amorphous InGaZnO4, O atom (bonded to 1 In and 3 Zn; 3.10 Å from the defect) at interstitial H (charge -1; as H on metal; nearest metals Zn at 1.6 Å, Zn at 1.8 Å, In at 2.7 Å, In at 2.7 Å and Zn at 3.2 Å) by r²SCAN (remark: not checked against measurements; a learned potential made the glass; usually not the lowest form at this charge; includes a lasting rearrangement of the glass; without the cell's charged background, about 0.2 eV higher per unit of positive charge; with the core hole its sign may differ) → O 1s XPS binding energy shift (initial-state approximation) referenced to the mean of all O sites in the defect-free film -0.12 eV, defect-induced initial-state shift in the O 1s binding energy of the same atom -0.14 eV